Calculated properties

The etch step (*Si)SiF3 + HF(g) + H2O(g) → *SiH + H2O(g) + SiF4(g) (HF breaking the last Si-Si back bond, with H2O as the proton's relay) on Si(111), with one H on each top Si atom (1.15 nm² cell) was studied in RPBE//r²SCAN+rVV10 (remark: r2SCAN+rVV10 missed its lab check on barriers; a lower path may exist), where its barrier height ΔE‡ above the adsorbed pre-reaction complex equals 1.83 eV, its transition-state energy relative to the separated reactants equals 1.56 eV and its reverse barrier from the adsorbed products equals 2.66 eV. The reaction NH3(g) → NH2* + H* (dissociative adsorption; NH2 goes to the Si atom and H to the Ge atom) at neighbouring atoms of two dimers in one row (bare Si and bare Ge) on clean Si(001)-(2×1) (in-plane supercell area 2.36 nm²) was studied in transition-state theory on r²SCAN+rVV10 (remark: this method missed its lab check on barriers; a state with two lone dangling bonds may have a lower, spin-polarized form), where its log₁₀ of the rate of crossing the barrier from the gas, per free site, in s⁻¹, at p = 1 Torr and T = 800 °C equals 4.8 and its log₁₀ of the rate of crossing the barrier from the gas, per free site, in s⁻¹, at p = 1 Torr and T = 1000 °C equals 4.4. Within HSE06 on r²SCAN+rVV10 geometries, rutile-structured TiO₂ ((100) film strained 25% of the way to the lattice of SnO2, space group Pnn2) (remark: not checked against measurements) is found to have a calculated band gap of 3.42 eV. gaseous CuCl(SMe2) (name: chloro(dimethyl sulfide)copper) was studied in ωB97M-V without VV10//ωB97X-D3(BJ) (remark: not checked against measurements), where its average static electronic dipole polarizability equals 12.7 Å3. Within transition-state theory on optB88-vdW//r²SCAN+rVV10, butylamine adsorbed on a-HfO₂ with an OH site density of 6.7 sites/nm² (in-plane cell area 1.19 nm²) (remark: not checked against measurements; one patch of a glass that a learned potential made) is found to have an Arrhenius parameter Ea of molecular desorption at 250 °C of 1.39 eV, a common logarithm of k_des in s⁻¹ for the molecularly adsorbed species leaving intact at 150 °C of 1.7, a common logarithm of k_des in s⁻¹ for the molecularly adsorbed species leaving intact at 250 °C of 4.8, a common logarithm of k_des in s⁻¹ for the molecularly adsorbed species leaving intact at 350 °C of 7.0 and a common logarithm of k_des in s⁻¹ for the molecularly adsorbed species leaving intact at 450 °C of 8.5. Within r²SCAN+rVV10, Al₀.₈₃Sc₀.₁₇N (wurtzite), In content 16.7% of cation sites (zero pressure, one Al₃₂Sc₈In₈N₄₈ SQS) is found to have a Bader charge of Al (average) of 2.49 e, a Bader charge of In (average) of 1.53 e, a Bader charge of Sc (average) of 1.89 e and a Bader charge of N (average) of -2.23 e. An O atom (in C5H2F6O2; bonded to C, and to Si of the surface; accepting an H bond from O) of reacted hexafluoroacetylacetone (enol) (turned into C6H5F6O2 (with CH3 from the slab, on Si)) on silylated SiO₂ (α-cristobalite, (101) face) with 2.4 –OSi(CH₃)₃ and 2.4 residual OH per nm² (at a coverage of 0.61/nm²) was studied in PBEsol ΔSCF on r²SCAN+rVV10 geometries (remark: its lab check passed, but had no case like this; one of several forms of this termination; other products may be lower), where its binding energy Eb of the oxygen 1s level with respect to the vacuum level of the surface without adsorbates (calibrated to one measured line) equals 537.39 eV and its O 1s relative binding energy (substrate line set to zero) equals 0.16 eV. the splitting of Hf(OH)₂F-OHf(OH)₃ (HfO₂ model cluster) at the Hf–O bond by H₂O₂ (its O–O bond remaining unbroken) under aqueous conditions (3 additional explicit water molecules, 1 M etchant, alternative to the lowest pathway found, incoming group binds to the metal first) was studied in ωB97M-V/SMD//B3LYP-D4 (remark: this method missed its lab check; rough, as a constrained structure stands in for a saddle; the metal has fewer neighbors than in many solids, so may react far more easily than its film; the metal may hold too few waters; ωB97M-V's barriers on metals are below measured ones; forms with a further bridge, which can be much lower, were left out), where its largest free energy barrier at 25 °C measured from the reactants or any preceding minimum equals 60.4 kJ mol⁻¹. O-deficient, Zn-doped monoclinic ZrO₂ (P21/c), 3.12% of cation sites holding Zn and 1.56% of O sites empty for charge neutrality (epitaxially strained to the (111) plane of the polar phase at +2% biaxial strain, in its own lowest-energy orientation, single Zr₃₁ZnO₆₃ SQS) was studied in r²SCAN+rVV10, where its Bader charge of Zn (average) equals 1.37 e, its Bader charge of Zr (average) equals 2.68 e and its Bader charge of O (average) equals -1.34 e. Mo incorporated on the Ta sublattice in B-tantalum pentoxide in C2/c was studied in DD-RSH-CAM, where its highest thermodynamically stable charge state equals 1 e. Within r²SCAN+rVV10, the reaction [C4H10N]* + HfCp(NMe2)3 → NMe2* + [C4H10N]Hf(C5H5)(NMe2)2 (HfCp(NMe2)3 = (cyclopentadienyl)tris(dimethylamido)hafnium) at a full inhibitor layer of butylamine (bound by BuNH2 → C4H10N* + ½ H2; 6.1 per nm²), less one molecule per cell, on bare Cu(111) (1.48 nm² cell) (remark: not checked against measurements; a higher saddle may lie on the way; an inhibitor lifts off the surface, over an unknown barrier; from a constrained structure, not a true saddle; includes a rearrangement of the surface; the top may be a constrained point on the way into the layer) is found to have a transition-state energy relative to the separated reactants of 2.04 eV and a barrier height measured from the adsorbed state of 2.61 eV. Within r²SCAN, an O atom (bonded to 3 In and 1 Zn at 1.96 to 2.22 Å) in amorphous phase of In-Ga-Zn-O with 2:1:3 cation stoichiometry (quenched structure 1, no defects) (remark: such values missed their lab check; a learned potential made the glass) is found to have a ¹⁷O NMR quadrupolar coupling parameter C_Q of -2.20 MHz and a quadrupole asymmetry parameter η of 0.83. HCl-adsorbed a-Al₂O₃ (14.4 HCl/nm², initially bare surface) (1.11 nm² slab cell) was studied in RPBE//r²SCAN+rVV10 (remark: a rebuilt layer, which a real surface needn't reach; one patch of a glass that a learned potential made), where its change in vacuum level on surface modification, aligned to the potential in the slab interior equals 0.47 eV. The reaction Si-O + HBr → Si-Br + H-O of one molecule with one Si-O bond in carbon-bridged OSG (SiCOH) with bridging CH₂:O = 1:3 (model Si₃₂C₁₆O₄₈H₃₂) (for one representative 1.62 Å Si–O bond, attacked Si coordinated by 4 O, leaving O by 2 Si, Si–O–Si angle 144°) was studied in rev-vdW-DF2 on r²SCAN+rVV10 geometries (remark: the same calculation in r2SCAN+rVV10 missed its lab check on reaction energies; the glass is a bond-switching model; the attacked bond doesn't fully break), where its energy change on reaction, starting from the free gas and the gas-free glass (negative when favoured) equals 0.86 eV. Within ωB97X-D3(BJ), gaseous InMe2(OSiMe3)⁺ (doublet, cation of: dimethyl(trimethylsiloxo)indium) is found to have a shortest distance from the central indium atom to a ligand carbon atom of 2.085 Å, a longest centre–ligand distance r_max(In–C) of 2.522 Å, a distance between In and O of 1.916 Å, a carbon–indium–carbon angle of 103 deg, a minimum bond angle θ(C–In–O) of 93 deg and a max. bond angle C-In-O of 164 deg. amorphous Re2Al (melt-quenched, atoms at rest) was studied in PBEsol + Kubo-Greenwood (remark: the same calculation in r2SCAN missed its lab check on glasses; not fully relaxed; a learned potential made the glass), where its residual resistivity ρ0 equals 160 μΩ cm. A Ga atom (bonded to 5 O; to 4 O without the defect; 3.64 Å from the defect) at an O vacancy holding one H (charge -1; as H on metal; the missing O was bonded to 2 Ga and 1 Zn; nearest metals Ga at 1.7 Å, Zn at 1.8 Å, Ga at 2.5 Å, Zn at 3.1 Å and Zn at 3.3 Å) in non-crystalline Ga-Zn oxide of metal composition Ga:Zn = 1:5 was studied in LAK on r²SCAN geometries (remark: such values missed their lab check; a learned potential made the glass; metals trap two of the electrons, and in HSE06 such forms are almost never as stable as charge +1), where its ⁷¹Ga C_Q equals -26.6 MHz. Within transition-state theory on optB88-vdW//r²SCAN+rVV10, the reaction HfI4 → HfI3* + I* (with one of the surface's OH pulled off it and onto the Hf in the product's settled form) on Cu₂O(100) with 5.6 bridging OH/nm² (model of native copper oxide) (at a gas pressure of 10 Pa, in a 1.43 nm² simulation cell) (remark: r2SCAN+rVV10 missed its lab check on sticking probabilities; a lower path may exist; includes a rearrangement of the surface; the saddle covers only part of the step) is found to have an Arrhenius Ea of the reaction from the adsorbed state at 250 °C of 0.46 eV and a common logarithm of the forward reaction rate coefficient (per second, from the adsorbed state) at 250 °C of 8.0. chlorine substituting for oxygen in amorphous indium zinc oxide with In:Zn = 1:1 (O site originally coordinated by Zn (1.93 Å) and three In (2.11, 2.13 and 2.62 Å)) was studied in HSE06 (remark: a learned potential made the glass; not checked against measurements; one site in one model; includes a lasting rearrangement of the glass), where its energy change on filling the oxygen vacancy from ½Cl₂ (charge 0 before and +1 after, Fermi level at the conduction band edge, negative if favourable) equals -2.53 eV and its energy change on filling the oxygen vacancy from ½Cl₂ (charge +2 before and +1 after, Fermi level at the conduction band edge, negative if favourable) equals -2.50 eV. C₂H₃O₃⁻ binding to [In(H₂O)₆]³⁺ in water to give [In(C₂H₃O₃)(H₂O)₄]²⁺ with release of 2 H₂O (ligand, in any protonation state: glycolate) was studied in PBE0-D3(BJ)/SMD//B3LYP-D4 with 12 explicit outer waters (remark: the same calculation in ωB97M-V/SMD missed its lab check; the method's mean absolute error on like measurements is 2.2 log units), where its binding constant expressed as log10 K at 25 °C equals 5.6. Within HSE06 on r²SCAN geometries, a Ga atom (bonded to 4 O; 3.88 Å from the defect) at interstitial H (charge +1; as a hydroxyl; nearest metals Ga at 2.5 Å, Ga at 2.5 Å, In at 2.6 Å, Ga at 2.9 Å and Ga at 3.3 Å) in amorphous phase of In-Ga-Zn-O with 1:2:1 cation stoichiometry (remark: such values missed their lab check; a learned potential made the glass) is found to have a ⁷¹Ga C_Q of -15.1 MHz. Within LAK on r²SCAN geometries, an O atom (bonded to 1 In and 3 Ga; to 3 Ga without the defect; 3.47 Å from the defect) at an O vacancy (charge +2; the missing O was bonded to 1 Ga and 2 Zn; nearest metals Zn at 2.6 Å, Zn at 2.8 Å, Zn at 2.9 Å, Ga at 2.9 Å and Ga at 3.5 Å) in amorphous form of InGaZnO₄ (remark: such values missed their lab check; a learned potential made the glass) is found to have a ¹⁷O NMR quadrupolar coupling parameter C_Q of 2.11 MHz. Within r²SCAN-D4/SMD//B3LYP-D4 with no outer waters, the aqueous conversion of [In(C2H7NO)(H2O)4]³⁺ (octahedral, singlet, ligand bound by 1 alcohol OH and 1 amine N, protonated at coordinated alcohol O) to [In(C2H8NO)(OH)(H2O)4]³⁺ (octahedral, singlet, ligand bound by 1 alcohol OH, protonated at amine N and coordinated alcohol O) (balanced by liquid water; ligand, in any protonation state: ethanolamine) (remark: not checked against measurements) is found to have a standard Gibbs energy difference (products − reactants) at 25 °C of -1.1 kJ mol⁻¹. Within HSE06 on r²SCAN geometries, an O atom (bonded to 3 Ga; 3.47 Å from the defect) at interstitial H (charge -1; as a hydroxyl; nearest metals Ga at 2.5 Å, Ga at 2.5 Å, Ga at 2.8 Å, Ga at 3.0 Å and Ga at 3.0 Å) in amorphous form of Ga₂O₃ (remark: such values missed their lab check; a learned potential made the glass; metals trap two of the electrons, and in HSE06 such forms are almost never as stable as charge +1; includes a lasting rearrangement of the glass) is found to have a ¹⁷O NMR quadrupolar coupling parameter C_Q of 4.39 MHz.